{"compound": "Li3NbO4", "space_group": "I-43m", "system": "O vacancy, site 24g at 0.12 0.12 0.64", "method": "DD-RSH-CAM", "remark": "further charges may be stable", "ZPL energy for hole capture by the +1 charge state [eV]": 4.52, "lattice relaxation energy for hole capture by the +1 charge state [eV]": 1.35, "average phonon energy for hole capture in charge state +1 [meV]": 71, "Huang–Rhys factor S (lower bound, hole capture, q = +1)": 18.9, "classical hole capture barrier (q = +1) [eV]": 1.86, "vertical emission energy for radiative hole capture by the +1 state [eV]": 3.17}